formula; functional; remark; result
LaPO4(010) (monazite type)–Pb(001) interface; r²SCAN+rVV10 with HSE06 band edges; -; n-type Schottky barrier height 3.29 eV
a-La0.9Zr0.1O1.13N0.28–GaN interface; r²SCAN with hybrid band edges; "a learned potential made the glass; this method failed a lab check: barrier for electrons"; conduction band offset (La0.9Zr0.1O1.13N0.28 relative to GaN) 1.135 eV
Pt3Si/GaN(000-1) Schottky contact; r²SCAN with HSE06 band edges; this method failed its lab check; "n-type Schottky barrier height 1.36 eV; p-type Schottky barrier height 1.79 eV"
Sc5Si3/Si(111) Schottky contact, with Zr segregation; r²SCAN with HSE06 band edges; this method failed its lab check; "n-type Schottky barrier height 0.20 eV; p-type Schottky barrier height 0.92 eV"
Pm-3n Nb3Sn(100)/P2_1/c Ca3WO6(010); r²SCAN+rVV10 with HSE06 band edges; this method failed a lab check: a barrier's change between two metals on one substrate; "n-type Schottky barrier height 0.46 eV; p-type Schottky barrier height 4.16 eV"
SnO2(100) (rutile type)–Ni(111) interface; r²SCAN+rVV10 with HSE06 band edges; -; n-type Schottky barrier height -0.10 eV
ZrZn/GaN(000-1) Schottky contact; r²SCAN with HSE06 band edges; this method failed its lab check; "n-type Schottky barrier height 0.58 eV; p-type Schottky barrier height 2.57 eV"
P6_3/mmc Pr(0001)/Fm-3m Rb2PtCl6(110); r²SCAN+rVV10 with HSE06 band edges; "this method failed a lab check: a barrier's change between two metals on one substrate; 4f levels left out"; "n-type Schottky barrier height 0.39 eV; p-type Schottky barrier height 2.62 eV"
I4_1/amd Sn(101)/I-42m Cu2CdGeSe4(103); r²SCAN+rVV10 with HSE06 band edges; this method failed a lab check: a barrier's change between two metals on one substrate; "n-type Schottky barrier height 0.21 eV; p-type Schottky barrier height 0.61 eV"
Pd3B on H-terminated diamond(001); r²SCAN with HSE06 band edges; this method failed its lab check; "n-type Schottky barrier height 4.88 eV; p-type Schottky barrier height 0.42 eV"
Hf2Cu/β-Ga2O3(010) Schottky contact; r²SCAN with HSE06 band edges; this method failed its lab check; "n-type Schottky barrier height 0.16 eV; p-type Schottky barrier height 4.03 eV"
HfGe/BeTe(001) Schottky contact; r²SCAN with HSE06 band edges; this method failed its lab check; "n-type Schottky barrier height 1.50 eV; p-type Schottky barrier height 0.90 eV"
a-Zn0.6Ta0.4O1.6–GaN interface; r²SCAN with hybrid band edges; "a learned potential made the glass; this method failed a lab check: barrier for electrons"; conduction band offset (Zn0.6Ta0.4O1.6 relative to GaN) 1.121 eV
NiSi2/InAlP2(001) Schottky contact; r²SCAN with HSE06 band edges; "this method failed a lab check: a barrier's change between two contacts on one III–V crystal; this method failed a lab check: a barrier's change between two nitrides or other such compounds on Si or Ge"; "n-type Schottky barrier height 1.18 eV; p-type Schottky barrier height 1.05 eV"
Pm-3m TbMg(100) on R-3m AgInO2(01-12); r²SCAN+rVV10 with HSE06 band edges; "this method failed a lab check: a barrier's change between two metals on one substrate; 4f levels left out"; "n-type Schottky barrier height -0.29 eV; p-type Schottky barrier height 1.91 eV"
Pm-3m NbRh3(111)/R-3 ZnPdF6(01-12); r²SCAN+rVV10 with HSE06 band edges; this method failed a lab check: a barrier's change between two metals on one substrate; "n-type Schottky barrier height 0.52 eV; p-type Schottky barrier height 3.38 eV"
a-Ga0.9Ca0.1O1.45–GaN interface; r²SCAN with hybrid band edges; "a learned potential made the glass; this method failed a lab check: barrier for electrons"; conduction band offset (Ga0.9Ca0.1O1.45 relative to GaN) 0.404 eV
amorphous Al0.6Hf0.4O1.46N0.16 on GaN; r²SCAN with hybrid band edges; "a learned potential made the glass; this method failed a lab check: barrier for electrons"; conduction band offset (Al0.6Hf0.4O1.46N0.16 relative to GaN) 2.243 eV
Sn-terminated SrSnO3(010) (orthorhombic perovskite type)–Tl(0001) interface; r²SCAN+rVV10 with HSE06 band edges; -; n-type Schottky barrier height 0.69 eV
C2/m Ni3Sn4(100)/I4_1/amd TiO2(112); r²SCAN+rVV10 with HSE06 band edges; this method failed a lab check: a barrier's change between two metals on one substrate; "n-type Schottky barrier height 0.25 eV; p-type Schottky barrier height 3.35 eV"
ZrPt3/AlN(0001) Schottky contact; r²SCAN with HSE06 band edges; this method failed its lab check; "n-type Schottky barrier height 3.49 eV; p-type Schottky barrier height 2.12 eV"
C2/m CuAl(001)/P4/nmm SrHCl(001); r²SCAN+rVV10 with HSE06 band edges; this method failed a lab check: a barrier's change between two metals on one substrate; "n-type Schottky barrier height 1.93 eV; p-type Schottky barrier height 3.11 eV"
amorphous Al0.6Zr0.4O1.46N0.16 on InAs; r²SCAN with hybrid band edges; "a learned potential made the glass; this method failed its lab check"; "conduction band offset (Al0.6Zr0.4O1.46N0.16 relative to InAs) 3.157 eV; valence band offset (barrier for holes) 2.363 eV"
LaPd3/diamond(111) Schottky contact; r²SCAN with HSE06 band edges; this method failed its lab check; "n-type Schottky barrier height 3.82 eV; p-type Schottky barrier height 1.48 eV"